Computed values

* bare Ru(0001), reaction Hf(NEtMe)4 → C12H31HfN4* + H* (by C-H scission; Hf(NEtMe)4 = tetrakis(ethylmethylamido)hafnium) at a full inhibitor layer of acetylacetone (enol) (bound by Hacac → C5H7O2* + ½ H2; 2.5 per nm²), 1.57 nm² cell: optB88-vdW//r²SCAN+rVV10 (remark: not checked against measurements; an unconfirmed saddle; the inhibitors move aside, over an unknown barrier) apparent barrier (transition state vs. separated reactants) 0.40 eV, activation barrier relative to the adsorbed state 1.82 eV, E$_{TS}$(inhibited) − E$_{TS}$(uninhibited), each at its best site 3.03 eV
* BaZrO$_3$ crystallized in a perovskite lattice, (110) film at +2% biaxial strain, space group Ibam, pseudocubic axes a ≤ b: r²SCAN+rVV10 (remark: this method missed its lab check; r2SCAN+rVV10 missed a lab check of how strain shifts anatase's soft mode) soft-mode frequency along the a axis 91 cm-1, b-axis soft-mode frequency 91 cm-1, soft-mode frequency along the c axis 94 cm-1, soft-mode share of the a-axis lattice permittivity 0.34, fraction of the b-axis ionic permittivity due to the soft mode 0.34, c-axis soft-mode contribution normalized to the c-axis ionic dielectric constant 0.69
* gas-phase reaction e + InH(OH$_2$) → H$_2$O⁺ + InH + 2e: r²SCAN-D4//ωB97X-D3(BJ) (remark: not checked against measurements) thermodynamic threshold energy at 0 K 12.67 eV
* lone S adatom on free-standing phosphorene-like (puckered) monolayer GeS: dielectric-dependent range-separated hybrid r²SCAN (remark: such values missed their lab check) (0/1+) defect level above the top of the valence band 0.56 eV, (0/1+) defect level below the bottom of the conduction band 2.90 eV, Fermi-level position of the +1/0 charge-state transition, with the vacuum level as zero -5.58 eV, (1−/0) defect level above the top of the valence band 2.68 eV, (1−/0) defect level below the bottom of the conduction band 0.78 eV, Fermi-level position of the 0/-1 charge-state transition, with the vacuum level as zero -3.46 eV
* GaN (F$\bar{4}$3m), γ-line for a rigid shift of 1/2[1$\bar{1}$0] on the (110) plane: r²SCAN magnitude of the slip vector 3.181 Å
* freestanding (101)-oriented HfO$_2$ thin film 8 cation layers thick, cut from the ferroelectric orthorhombic Pca2_1 phase, ε$_{biaxial}$ = +3%, bare slab, polar axis ∥ [001]: one-shot HSE06 on r²SCAN+rVV10 orbitals and geometries (remark: not checked against measurements; it may have no barrier to the lower form; only metastable; the k-mesh can miss a band edge) χ (bulk CBM, P⁺ surface) 0.56 eV, electron affinity from the bulk CBM at the negative polar surface 2.02 eV
* pair of neutral Al and Cr atoms in vacuum, lowest electronic state found, relative to the separated-atom limit: scalar-relativistic PBE0 (remark: not checked against measurements) pair interaction energy at an interatomic distance of 0.45 Å 892.7 eV, pair interaction energy at an interatomic distance of 0.5 Å 658.9 eV, pair interaction energy at an interatomic distance of 0.6 Å 388.1 eV, pair interaction energy at an interatomic distance of 0.7 Å 247.5 eV, pair interaction energy at an interatomic distance of 0.8 Å 161.9 eV, pair interaction energy at an interatomic distance of 0.9 Å 103.8 eV
* Si$_2$Ti (Cmcm), substitutional boron impurity at the silicon site, Si site, Wyckoff 4c, nearest neighbor Si, d$_{NN}$ = 2.38 Å: r²SCAN (remark: not checked against measurements) formation energy relative to the most stable B site in the extreme Ti-rich limit, where a native defect has zero formation energy 0.00 eV, formation energy relative to the most stable B site in the extreme Si-rich limit, where a native defect has zero formation energy 0.00 eV, formation energy relative to the most stable B site, at the midpoint of the chemical potential range 0.00 eV